monoclinic (P21/c) ZrO2 with Zn on 6.25% of the cation sites and compensating vacancies on 3.12% of the O sites, stress-free, one quasi-random Zr30Zn2O62 cell; r²SCAN+rVV10; tr(ε^S)/3 (static, relative): 19.2; smallest principal component of the clamped static dielectric tensor: 16.1; intermediate principal value of the clamped static dielectric tensor: 20.1; highest principal component of the static clamped-strain permittivity: 21.3
Σ51 (551)[1-10] symmetric tilt grain boundary in fluorite NiSi2; RPBE (remark: not checked against measurements); W_sep: 1.33 J/m^2
a-SiO2 with a surface OH coverage of 4.1 per nm², C6H6 adsorbed, surface cell area 1.45 nm²; transition-state theory on rev-vdW-DF2//r²SCAN+rVV10 (remark: not checked against measurements; one patch of a glass that a learned potential made; the slab has a lower form); k_B T² d ln k_des/dT for molecular desorption at 250 °C: 0.51 eV; common logarithm of k_des in s⁻¹ for the molecularly adsorbed species leaving intact at 150 °C: 9.0; common logarithm of k_des in s⁻¹ for the molecularly adsorbed species leaving intact at 250 °C: 10.2; common logarithm of k_des in s⁻¹ for the molecularly adsorbed species leaving intact at 350 °C: 11.0; common logarithm of k_des in s⁻¹ for the molecularly adsorbed species leaving intact at 450 °C: 11.5
InGaZnO4 in the amorphous state, O atom (bonded to 1 In, 1 Ga and 1 Zn; 3.65 Å from the defect) at interstitial H (charge -1; as a hydroxyl; nearest metals Ga at 2.5 Å, Ga at 2.7 Å, In at 2.7 Å, Zn at 2.7 Å and Ga at 2.8 Å); DFT (r2SCAN) (remark: not checked against measurements; a learned potential made the glass; it may ionize in a larger cell; metals trap two of the electrons, and in HSE06 such forms are almost never as stable as charge +1; includes a lasting rearrangement of the glass; without the cell's charged background, about 0.2 eV higher per unit of positive charge; with the core hole its sign may differ); initial-state O 1s binding energy relative to the average for oxygen in the defect-free film: -0.04 eV; initial-state O 1s core-level shift (CLS) from the same atom's binding energy in the pristine structure: 0.18 eV
Ruddlesden-Popper Sr2TiO4 with 1 Sr replaced by Pb per 4 formula units, stress-free, space group Cm, the ideal Ruddlesden-Popper cell's axes a ≤ b; DFT (LDA) (remark: not checked against measurements; includes local shifts around the defects); average Ti polar off-centering along a: 0.000 Å; average Ti polar off-centering along b: 0.020 Å; average polar displacement of Ti along c: 0.004 Å
indium gallium oxide (amorphous, 3 In per 1 Ga), In atom (bonded to 6 O at 2.10 to 2.60 Å), undefected host, quenched structure no. 2; HSE06 on r²SCAN geometries (remark: such values missed their lab check, which had only other elements; a learned potential made the glass); ¹¹⁵In nuclear quadrupole coupling constant (C_Q): 239 MHz
rutile-type TiO2 with 2 Ga and 1 Mo substituted on the Ti sublattice per 8-formula-unit cell, T = 0 K, single domain, strain fixed at the zero-stress geometry, most favorable configuration found, SG Imm2, ideal rutile cell axes, a ≤ b; r²SCAN+rVV10 with PBEsol's Born charges and ε∞ (remark: this method missed its lab check; the cell is polar, so this may be a frozen ferroelectric's response; undoped rutile TiO2 comes out much too soft); smallest principal component of the static permittivity tensor: 25.8; intermediate principal static dielectric constant: 57.7; largest principal static dielectric constant: 138
α-Ga2O3, Cl interstitial (Cl_{i}); r²SCAN with HSE06 band edges (remark: a lower state may be missing; the guest may have taken a host atom's site; a further charge may be stable); lowest stable defect charge state: -1 e
bare Ru(0001), N atom (in C6H18HfN3; bonded to 2 C and Hf, and to Ru of the surface; one of 2 alike) of the adsorbed product of the step Hf(NMe2)4 → Hf(NMe2)3* + NMe2*, coverage 0.99 per nm²; RPBE ΔSCF on r²SCAN+rVV10 geometries (remark: its lab check passed, but had no case like this; the product may have lower forms); N 1s core-level binding energy relative to E_F (calibrated against one experimental peak): 398.62 eV
Ru_Mo at the (112)[1-10] symmetric tilt grain boundary in C11b MoSi2, Γ = 1/0.82 atoms/nm²; RPBE (remark: not checked against measurements); lowest segregation energy, referenced to a substitutional site in bulk MoSi2 (negative values favour segregation): -0.39 eV
amorphous In-Ga-Zn oxide (In:Ga:Zn = 4:1:1), O atom (bonded to 3 In and 1 Zn; 3.07 Å from the defect) at an O vacancy holding one H (charge -1; as H on metal; the missing O was bonded to 3 In and 1 Ga; nearest metals In at 1.6 Å, In at 1.7 Å, In at 2.5 Å, In at 3.3 Å and In at 3.4 Å); HSE06 on r²SCAN geometries (remark: such values missed their lab check; a learned potential made the glass; it may ionize in a larger cell; metals trap two of the electrons, and in HSE06 such forms are almost never as stable as charge +1); ¹⁷O quadrupolar coupling constant C_Q: 3.81 MHz
aqueous cleavage of the Si-O bond of Si(SiH3)3-OH (a cluster model of silicon) by HF with H3O⁺, 3 additional explicit water molecules, 1 M preassociated etchant, direct pathway without adduct formation; ωB97M-V/SMD//B3LYP-D4 (remark: this method missed its lab check; the change with temperature is unreliable); Gibbs free energy barrier at 80 °C (largest rise from the reactants or any preceding minimum): 55.6 kJ mol⁻¹; common logarithm of the transition-state theory (TST) rate per bond per second with 1 molar pre-associated etchant at 80 °C: 4.6
Cu(111) with adsorbed CH3CHNCH3; r²SCAN+rVV10//rev-vdW-DF2 (remark: the same calculation in rev-vdW-DF2 missed its lab check on binding energies); adsorption Gibbs free energy ΔG_ads(T, p) at T = 200 °C and p = 10 Pa, harmonic approximation: 0.27 eV; adsorption Gibbs free energy ΔG_ads(T, p) at T = 300 °C and p = 10 Pa, harmonic approximation: 0.51 eV; adsorption Gibbs free energy ΔG_ads(T, p) at T = 400 °C and p = 10 Pa, harmonic approximation: 0.75 eV
zinc-blende Ge0.5Si0.5, Cu atom occupying a Si lattice site (Cu_{Si}); DD-RSH-CAM (remark: a lower state may be missing; this method missed its lab check on levels); zero-phonon line for electron capture in charge state 0: 0.64 eV; Franck-Condon shift d_FC for capture of an electron by a center of charge 0: 0.14 eV; average phonon energy ⟨ħω⟩ for electron trapping at a defect of charge 0: 28 meV; lower bound on the Huang–Rhys factor S for electron capture in charge state 0: 5.0; classical CC-diagram barrier to nonradiative electron trapping by a defect of charge 0: 0.43 eV; emission peak energy for radiative electron capture in charge state 0: 0.50 eV
clean tungsten (110) surface, isopropoxodimethylaluminium adsorbed, surface cell area 1.13 nm²; r²SCAN+rVV10; adsorption-induced change in cell dipole moment, positive with the positive end outward: 0.53 e Å; Φ(with adsorbate) − Φ(without adsorbate): -0.86 eV; zero-point correction to the adsorption energy, ΔE_ZPE: 0.00 eV; entropy of adsorption in the harmonic approximation at 250 °C and 1 bar: -227 J/(mol K)
bare RuAl(110) surface, Si atom (bonded to 2 H and 2 I) of intact adsorbed SiH2I2, surface concentration Γ = 1.00 nm⁻²; PBEsol ΔSCF on r²SCAN+rVV10 geometries (remark: not checked against measurements; at best metastable, as a reacted form is lower); Si 2p3/2 CLS (reference: Si bonded to 2 H and 2 I in SiH2I2 gas, adsorbate-free surface WF added): -2.09 eV
adsorbate-free Ir(111), C atom (bonded to 3 H and N; one of 8 alike) of intact adsorbed Hf(NMe2)4, surface concentration Γ = 0.98 nm⁻²; PBEsol ΔSCF on r²SCAN+rVV10 geometries (remark: its lab check passed, but had no case like this); C 1s core-level binding energy relative to E_F (calibrated against one experimental peak): 284.60 eV
aqueous conversion of [Cd(C6H5N3)(H2O)5]²⁺ (octahedral, singlet, ligand bound by 1 ring N, protonated at ring N) to [Cd(C6H5N3)(H2O)4]²⁺ (trigonal bipyramidal, singlet, ligand bound by 1 ring N, protonated at ring N), balanced by liquid water; ligand, in any protonation state: benzotriazole; r²SCAN-D4/SMD//B3LYP-D4 with no outer waters (remark: not checked against measurements); ΔG°(25 °C): 14.4 kJ mol⁻¹
gas-phase dissociative ionization e⁻ + BCl2(dmp) → BCl2 + dmp⁺ (rearranged) + 2 e⁻, dmp: 3-dimethylaminopropyl; PBE0-D3(BJ)//ωB97X-D3(BJ) (remark: not checked against measurements); thermochemical threshold E_th(0 K): 10.28 eV
wurtzite AlN in P6_3mc, No. 186, Al vacancy (V_{Al}), charge -2, spin 1/2, about Cs symmetry, nucleus: Al with 4 N at 1.86 to 1.90 Å, 1.88 Å from the atom with the most spin; hybrid DFT (HSE06); ²⁷Al quadrupolar coupling constant: -5.00 MHz; η_EFG: 0.63; net spin within the atom's Voronoi cell: 0.003 electrons; s-orbital spin population in the atom's PAW sphere: -0.003 electrons; local p-channel spin population (PAW-sphere projection): -0.005 electrons; d-orbital spin population in the atom's PAW sphere: 0.005 electrons
polar orthorhombic (Pca21) Hf0.5Zr0.5O2, (011) film at -3% biaxial strain, one quasi-random Hf16Zr16O64 cell; DFT-PBEsol (remark: not checked against measurements); a lattice parameter: 5.085 Å; b-axis length: 5.050 Å; c-axis length: 5.050 Å
a-InGaZnO (In:Ga:Zn = 2:2:1), In atom (bonded to 6 O at 2.11 to 2.34 Å), undefected host, quenched structure no. 7; DFT (r2SCAN) (remark: such values missed their lab check, which had only other elements; a learned potential made the glass); ¹¹⁵In nuclear quadrupole coupling constant (C_Q): 146 MHz; quadrupolar asymmetry: 0.49
3C-GaP, N interstitial (N_{i}); r²SCAN with HSE06 band edges (remark: a lower state may be missing); donor level (0/+) above E_v: 0.33 eV; donor level (0/+) below E_c: 1.93 eV; acceptor level (−/0) above E_v: 1.41 eV; acceptor level (−/0) below E_c: 0.85 eV
gas-phase dissociative electron attachment e⁻ + CNMe → CN⁻ + CH3, parent molecule: methyl isocyanide; B2GP-PLYP-D3(BJ)//ωB97X-D3(BJ) (remark: not checked against measurements); thermochemical threshold E_th(0 K): 0.31 eV